Al2CS(11-20) surface (space group R3m), 5.2 Å thick film / DFT (PBE) / IP 4.4 eV